{"formula": "geminal-silanol-terminated α-quartz SiO2(0001) (9.7 OH nm⁻²)", "case": "etch step (*O)2SiF(OH) + HCl(g) → (*O)2SiClF + H2O(g) (HCl replacing OH), 1.44 nm² slab model", "xc": "HSE06-D3(BJ)//r2SCAN+rVV10", "remark": "r2SCAN+rVV10 missed its lab check on barriers", "activation energy from the adsorbed state [eV]": 1.15, "transition state energy E_TS referenced to the free reactants [eV]": 0.85, "transition-state energy relative to the adsorbed products [eV]": 0.73, "max(E_later − E_earlier) over all pairs of states on the reaction pathway, desorption included [eV]": 1.15}
{"formula": "reaction Ru(MeCp)2* → Ru(cyclo[C(CH2)CHCHCHCH])(MeCp)* + H* on Ru(0001)", "xc": "optB88-vdW//rev-vdW-DF2", "remark": "the same calculation in rev-vdW-DF2 missed its lab check", "E_TS − E_IS, with the adsorbed reactant as initial state [eV]": 0.55, "transition-state energy referenced to the vapour-phase reactant [eV]": -0.72}
{"formula": "interstitial O near the interface of HfO2/SiO2 on Si(110)", "case": "0.7 Å into the amorphous SiO2 from interface 3, the second interface of SiO2 with HfO2, bonded to 1 Hf + 1 O at charge 0, bonded to 3 Hf at charge -2", "xc": "DFT-HSE06", "remark": "one site in one model; one charge is only metastable; a lower state of another sort isn't counted; the defect moves or rebonds away from this site; its depth differs with its charge; this method missed its lab check", "ε(0/-2) − E_VBM, Si [eV]": -1.28, "thermodynamic transition level (0/-2), energy below the conduction band minimum of Si [eV]": 2.41, "thermodynamic transition level ε(0/-2) relative to the valence band maximum of amorphous HfO2 [eV]": 1.30, "E_CBM(a-HfO2) − ε(0/-2) [eV]": 4.25, "thermodynamic transition level ε(0/-2) relative to the valence band maximum of amorphous SiO2 [eV]": 2.00, "E_CBM(a-SiO2) − ε(0/-2) [eV]": 5.47}
{"formula": "the gas-phase dissociation SOBr → SO + Br", "xc": "B2GP-PLYP-D3(BJ)//ωB97X-D3(BJ)", "remark": "not checked against measurements", "BDE at 0 K [eV]": 1.70}
{"formula": "anatase TiO2:Al,Cl (1 Al replacing Ti, 1 Cl replacing O, 16-formula-unit cell)", "case": "most stable of the configurations tested, unstressed P1 structure, axes as in ideal anatase with a ≤ b, single-domain constant-strain values at 0 K", "xc": "DFT (LDA)", "remark": "the same calculation in r2SCAN+rVV10 missed its lab check; the cell is polar, so this may be a frozen ferroelectric's response", "smallest principal value of the zero-frequency dielectric tensor": 25.3, "middle eigenvalue of the static dielectric tensor": 44.5, "largest principal zero-frequency dielectric constant": 73.5}
{"formula": "gaseous CuCl(NMe3)", "case": "name: chloro(trimethylamine)copper", "xc": "ωB97M-V without VV10//ωB97X-D3(BJ)", "permanent dipole moment [D]": 8.79}
{"formula": "Si(001)-2x1 with a chemisorbed H layer", "case": "band of the rock of BH2 bonded to two Si (one mode per cell) at the reacting site after the step BH3(g) + H* → BH2* + H2(g) (at a surface Si atom), A_cell = 2.4 nm²", "xc": "DFT-PBEsol", "remark": "not checked against measurements; the product may have lower forms", "infrared intensity I_⊥ (per cell, field perpendicular to the surface plane) [km/mol]": 0.0}
{"formula": "F-substituted PtSi(011) (Si-terminated, one Si → F, site depth 1.9 Å)", "case": "c > a > b cell setting", "xc": "rev-vdW-DF2", "remark": "metastable, as a structure with a displaced host atom lies over 1 eV lower", "height h of F above the top atoms of the bare surface [angstrom]": -2.13, "F off-centering distance [angstrom]": 0.76, "shortest F–Pt distance [angstrom]": 2.29, "F Bader charge [e]": -0.68, "largest shift in a host atom's position [angstrom]": 0.53}
{"formula": "molybdenum phosphide MoP", "sg": "P-6m2, no. 187", "case": "suspended (0001)-oriented film, 1.75 nm in thickness,, 11-layer slab, Mo-terminated on both sides", "xc": "DFT-r2SCAN", "Fermi-level DOS per atom [states/(eV atom)]": 0.468}
{"formula": "clean Cu(111) surface", "case": "Cl atom (bonded to Mo, and to Cu of the surface; one of 2 alike) of intact adsorbed MoOCl4, coverage 1.14 × 10¹⁴ cm⁻²", "xc": "r2SCAN ΔSCF on r2SCAN+rVV10 geometries", "remark": "its lab check passed, but had no case like this; at best metastable, as a reacted form is lower", "Cl 2p3/2 binding energy (referenced to the Fermi level, calibrated to one measured line) [eV]": 198.50}
{"formula": "MoBr4/SiH2I2 thermal ALD of Mo3Si (MoBr4 dosed first) on Si-terminated Mo3Si(110)", "case": "doses: 10 Pa for 2 s then 100 Pa for 10 s, with 5 s purges", "xc": "a mean-field microkinetic model on rev-vdW-DF2 (worse than guessing on published processes)", "remark": "this model missed its lab check; growth from the precursor alone may be false; some by-products' volatility is assumed; by-products leave only because the model's crowding weakens their binding; self-limited growth, off the film's composition; the amount may depend on the film's assumed reach", "net areal density of Mo atoms added per cycle at 300 °C [atoms/nm²]": 19, "net areal density of Si atoms added per cycle at 300 °C [atoms/nm²]": 38, "net areal density of Mo atoms added per cycle at 400 °C [atoms/nm²]": 20, "net areal density of Si atoms added per cycle at 400 °C [atoms/nm²]": 41}
{"formula": "gas-phase reaction InMe3(NH2Me) → InMe3 + MeNH2", "xc": "a collision-limit estimate on ωB97M(2)//PBE0-D3(BJ)", "remark": "not checked against measurements", "upper-bound log10 k(p→∞) at 200 °C, with k in s⁻¹": 9.8, "upper-bound log10 k(p→∞) at 300 °C, with k in s⁻¹": 11.2, "upper-bound log10 k(p→∞) at 400 °C, with k in s⁻¹": 12.2}